{"compound": "an isolated pair of neutral Sc and Sn atoms", "system": "lowest electronic state found, relative to the separate atoms", "method": "scalar-relativistic ωB97M-V", "remark": "not checked against measurements", "interaction energy (0.25 Å apart) [eV]": 10770.1, "interaction energy (0.3 Å apart) [eV]": 7031.9, "interaction energy (0.35 Å apart) [eV]": 4738.9, "interaction energy (0.4 Å apart) [eV]": 3324.8, "interaction energy (0.45 Å apart) [eV]": 2410.6, "interaction energy (0.5 Å apart) [eV]": 1799.9}
{"compound": "hafnon (HfSiO4)", "system": "H_i migration, path: the lowest for long-range travel along one line, charge +1", "method": "r2SCAN", "remark": "not checked against measurements", "migration barrier at a hydrostatic volume change of -1.5% [eV]": 0.370, "migration barrier at a hydrostatic volume change of +1.5% [eV]": 0.377, "migration barrier at -2% biaxial strain in the (001) plane [eV]": 0.342, "migration barrier at +2% biaxial strain in the (001) plane [eV]": 0.409, "migration barrier at -1% strain under uniaxial stress along [100] in the most favourable orientation [eV]": 0.396, "migration barrier at +1% strain under uniaxial stress along [100] in the most favourable orientation [eV]": 0.413}
{"compound": "bcc Mo with interstitial C at its asymmetric 48.9° Σ51 grain boundary (1 -4 0)/(-10 -2 7)", "system": "site 2 of 123, sorted from most to least stable with an ML potential, 0.81 solute atoms nm⁻²", "method": "RPBE", "remark": "not checked against measurements", "segregation energy from its most stable site in bulk Mo (negative if bound) [eV]": -2.01}
{"compound": "layered hexagonal Ga0.75Sc0.25N alloyed with La (12.5% of the cation sublattice), flat layers imposed", "system": "zero stress, one Ga30Sc12La6N48 special quasirandom structure (SQS)", "method": "HSE06 on r²SCAN+rVV10 geometries", "remark": "this method missed its lab check", "computed band gap (counting any defect levels) [eV]": 2.3}
{"compound": "the aqueous equilibrium [MoO3Cl]⁻ + Cl⁻ + H2O + H⁺ ⇌ [MoO2Cl2(OH)(H2O)]⁻", "method": "DLPNO-CCSD(T)/CBS//B3LYP-D4 plus ωB97M-V/SMD solvation with no outer waters and a literature proton hydration energy", "remark": "not checked against measurements, and ωB97M-V/SMD's mean absolute error on binding constants is 8.1 log units", "log10 of the equilibrium constant at 25 °C": 2.1}
{"compound": "a rearranged form of bare β-Ga2O3(010), after replacing 2.9 O per nm² by 2 F each", "system": "1.37 nm² cell", "method": "r²SCAN+rVV10", "remark": "a rebuilt layer, which a real surface needn't reach; from a provisional projection", "mean ICOHP of the intact back bonds to O before the modification (surface Ga bonded to 2 F of the added atoms) [eV]": -5.50, "mean ICOHP of the intact back bonds to O after the modification (surface Ga bonded to 2 F of the added atoms) [eV]": -4.71}
{"compound": "β-Si3N4", "system": "C dopant on a N site complexed with a C dopant on a N site (C_N–C_N), charge -1, spin 1/2, on the N site with 3 Si at a mean 1.73 Å and the N site with 3 Si at a mean 1.73 Å, about C3h symmetry, nucleus: Si with 4 N at 1.73 to 1.74 Å, 4.35 Å from the atom with the most spin, mean of 6 alike", "method": "DD-PBE0 on HSE06 geometries", "remark": "this charge is never the stable one", "net spin on the atom (in its Voronoi cell) [electrons]": 0.001}
{"compound": "amorphous InGaZnO4", "system": "O atom (bonded to 1 In and 3 Zn; 3.30 Å from the defect) at interstitial H (charge -1; as a hydroxyl; nearest metals Zn at 2.4 Å, Zn at 2.6 Å, In at 2.8 Å, In at 2.8 Å and In at 2.9 Å)", "method": "r2SCAN", "remark": "such values missed their lab check; a learned potential made the glass; it may ionize in a larger cell; metals trap two of the electrons, and in HSE06 such forms are almost never as stable as charge +1", "quadrupole coupling C_Q of ¹⁷O [MHz]": -1.56, "field-gradient asymmetry η": 0.71}
{"compound": "Zr2Be17", "space_group": "R-3m", "method": "r2SCAN", "lattice constant a (hexagonal axes) [Å]": 7.512, "lattice constant c (hexagonal axes) [Å]": 10.975}
{"compound": "Si(SiH3)2(OH)-H in water", "system": "pre-attack state, target bond denoted by the dash", "method": "B3LYP-D4/C-PCM", "Si-H distance (bond to the leaving group) [Å]": 1.486}
{"compound": "Ru(EtCp)2 adsorbed on hydroxylated rutile SnO2(110), with 4.7 terminal OH and 4.7 bridging OH per nm²", "system": "associative (non-dissociative) adsorption at 0.78 nm⁻²", "method": "r²SCAN+rVV10", "remark": "the gap nearly closes, so it's sensitive to the cell and method", "net Bader charge on the adsorbate [e]": 0.12, "vacuum level shift on adsorption [eV]": -0.48}
{"compound": "interstitial O in amorphous In-Ga-Zn oxide (In:Ga:Zn = 10:1:1)", "system": "charge -1, with O bonded to In at 2.09 Å, In at 2.13 Å, In at 2.20 Å", "method": "r2SCAN", "remark": "a learned potential made the glass", "Bader charge of that O [e]": -1.19}
{"compound": "AlN", "system": "Ir dopant on an Al site (Ir_Al), defect charge of +2", "method": "r2SCAN", "remark": "such values missed their lab check, which had only other elements", "initial-state Al 2p binding-energy shift from the perfect crystal (mean over 3 atoms 3.0 Å from the defect's centre) [eV]": 1.09, "initial-state Al 2p binding-energy shift from the perfect crystal (mean over 6 atoms 3.2 Å from the defect's centre) [eV]": 1.06, "initial-state Al 2p binding-energy shift from the perfect crystal (one atom 3.3 Å from the defect's centre) [eV]": 0.99}
{"compound": "amorphous In-Ga-Zn oxide (In:Ga:Zn = 3:1:1)", "system": "O atom (bonded to 3 In and 1 Zn at 1.95 to 2.45 Å), defect-free, quenched sample 2", "method": "r²SCAN with semicore states", "remark": "such values missed their lab check; a learned potential made the glass", "quadrupole coupling C_Q of ¹⁷O [MHz]": 1.68}
{"compound": "isolated system of two neutral tin atoms", "system": "zero of energy at infinitely separated atoms, lowest electronic state obtained", "method": "scalar-relativistic CCSD(T)", "remark": "not checked against measurements", "interaction energy (0.9 Å apart) [eV]": 457.0, "interaction energy (1 Å apart) [eV]": 290.2, "interaction energy (1.1 Å apart) [eV]": 183.5, "interaction energy (1.2 Å apart) [eV]": 116.5, "interaction energy (1.3 Å apart) [eV]": 74.56, "interaction energy (1.4 Å apart) [eV]": 48.06}
{"compound": "solid Zr(C5H4SiMe3)(C7H7) (C5H4SiMe3 has SMILES C[Si](C)(C)c1cc[cH-]c1, C7H7 has SMILES C1=CC=C[CH-]C=C1)", "system": "crystal of discrete molecules packed in P21/c, 4 f.u. in the primitive cell", "method": "rev-vdW-DF2", "remark": "this method missed its lab check on differences between like compounds", "change in zero-point energy on sublimation [kJ/mol]": -4.0}